Simulation summary

Within hybrid DFT (HSE06), LiScO2 [I4_1/amd, no. 141] (at the lattice parameters of LiAlO2) is found to have a calculated smallest direct gap of 5.425 eV.
Sn2PbSiO8 [Imm2, no. 44] (at the lattice parameters of Sn2GeSiO8) was studied in hybrid DFT (HSE06), where its calculated E_gap equals 3.32 eV.
Li2InGaSe4 [I-4] (at 3 GPa) was studied in hybrid DFT (HSE06), where its mean atomic volume equals 23.2 Å^3/atom.
Within DFT-PBEsol, ZnZr2N [R-3m, no. 166] is found to have a ΔE_f of -1.07 eV atom⁻¹.
Within DFT (r2SCAN), beta-BeO (5 GPa) is found to have a calculated smallest direct gap of 8.297 eV. Experiment gives BeO (P63mc) at ambient pressure a band gap of 10.6 eV.
Within PET-OMAD-S (machine-learned potential), HfSi [Cmcm, no. 63] is found to have an incompressibility of 142 GPa.
spinel MgTi2O4 ((110)-plane biaxial strain: +2%) was studied in DFT (r2SCAN), where its mean atomic volume equals 11.0 Å^3/atom.
Ti3Si4 [I4/mmm, no. 139] was studied in DFT (r2SCAN), where its density of states within about 0.2 eV of the Fermi energy equals 0.817 states/eV per atom.